HfO2 [Pca21], C on O's site next to C on O's site, charge +1, at a 4-fold site of O, C1 symmetry | r²SCAN | C–C bond length at the defect 1.312 Å | net spin magnetic moment 1 μ_B